DFT results

Q: What does DFT-r2SCAN give for InGaAlSbP<sub>4</sub> (Pm, monoclinic)?
A: The volume is 23.3 Å³/atom.

Task: estimate the EAM (force field) result for the Co-Ni-Ag compound CoNi<sub>3</sub>Ag<sub>2</sub> (P2/m, monoclinic).
Answer: lowest Γ-point phonon frequency excluding acoustic modes (imaginary reported as negative) 63.10 cm^-1

Q: What does DFT-PBEsol give for CeCuSeTe (R-3m, rhombohedral)?
A: The net spin moment is 0.23 μB per atom.

Q: What does DFT-PBEsol give for Be2HgZnSe4 (P3m1)?
A: The elastic Debye temperature θ<sub>D</sub> is 262.8 K.

Q: What does r2SCAN+D3(BJ) give for VSnS<sub>3</sub>Se (P3m1, trigonal) (keeping the VPtS<sub>3</sub>Se lattice) (remark: without LO-TO splitting)?
A: The top zone-centre optical mode is 396 cm^-1.

Q: What does DSH give for Ga<sub>2</sub>Al<sub>4</sub>PNAs<sub>4</sub> (Cm, monoclinic) (+4.5% shear deformation between [001] and [010])?
A: The computed smallest direct gap is 1.138 eV.

Q: What does SevenNet-0 (machine-learned potential) give for yttrium zirconium indium nitride (Y<sub>2</sub>ZrInN) (P4/mmm, tetragonal)?
A: The volume is 21.1 Å³/atom.

Task: estimate the DFT-PBEsol result for the Co-Fe-Ga compound Co<sub>2</sub>FeGa (P4/mmm, tetragonal).
Answer: DOS near E<sub>F</sub> (about ±0.2 eV) 0.442 states/eV per atom, mean magnitude of the group velocity on the Fermi surface 3.663 10⁵ m/s, spin polarisation in the vicinity of the Fermi level 14.42 %, G<sub>H</sub> 89.72 GPa, E<sub>Hill</sub> 235.5 GPa and stiffness matrix element C11 353.8 GPa

Q: What does DFT-PBEsol give for Cs<sub>3</sub>HF<sub>2</sub> (P-3m1, trigonal)?
A: The highest zone-center phonon frequency of the computed cell is 680.5 cm^-1.

Task: estimate the DFT-PBEsol result for BaCaGe4Se10 (P1).
Answer: formation enthalpy -0.63 eV per atom

Task: estimate the DFT-r2SCAN result for lanthanum silver silicide (La<sub>2</sub>Ag<sub>3</sub>Si) (Pmm2, orthorhombic) (remark: doubtful: it relaxed to a cell whose proportions differ from the given one's by over 8%).
Answer: computed energy band gap 0.00 eV

Q: What does DFT-HSE06 give for magnesium ruthenium lead oxide (MgRuPb<sub>2</sub>O<sub>6</sub>) (C2/m, monoclinic)?
A: The net spin moment is 0.20 μB per atom.

Q: What does DFT-PBEsol give for the Nb-Pt-Cu compound NbPtCu<sub>4</sub> (F-43m, cubic) (remark: without LO-TO splitting)?
A: The top zone-centre optical mode is 387 cm^-1.

Q: What does optB88-vdW give for the Au-Ti-Al compound Au<sub>2</sub>TiAl (P4/mmm, tetragonal)?
A: The DOS near E<sub>F</sub> (about ±0.2 eV) is 0.583 states/eV per atom, the spin polarisation in the vicinity of the Fermi level is 7.11 % and the largest on-site spin moment is 0.847 μ_B.

Task: estimate the DFT-PBEsol result for Sc<sub>2</sub>SnSe<sub>3</sub>S (Cm, monoclinic).
Answer: G<sub>H</sub> 24.47 GPa, E<sub>Hill</sub> 63.01 GPa, highest zone-center phonon frequency of the computed cell 305.1 cm^-1, mixing energy relative to Sc<sub>2</sub>SnSe<sub>4</sub> and Sc<sub>2</sub>SnS<sub>4</sub> in the C2/m structure -3.490 meV atom⁻¹, Poisson's ratio (Voigt–Reuss–Hill average) 0.288 and longitudinal sound velocity v<sub>l</sub> (polycrystalline) 4.263 km/s

Q: What does DFT-r2SCAN give for Hf2S (P63/mmc) (+1.2% biaxial strain in the (10-10) plane)?
A: The E(ε) − E(0) is 4.646 meV atom⁻¹ and the mean in-plane stress σ<sub>∥</sub> (positive = tensile) is 3.077 GPa.